{"compound": "FeRu3Ga12", "space_group": "Amm2", "method": "HSE06 hybrid DFT", "calculated min. direct gap [eV]": 1.254}
{"compound": "Ba5Bi2OSe", "space_group": "P4/mmm", "method": "SCAN0", "calculated min. direct gap [eV]": 1.798}
{"compound": "KGaF4", "space_group": "P4/mmm", "method": "HSE06 hybrid DFT", "calculated min. direct gap [eV]": 8.190}
{"compound": "AgPN2", "space_group": "I-42d", "system": "at 4 GPa", "method": "DFT-LDA", "calculated min. direct gap [eV]": 2.888}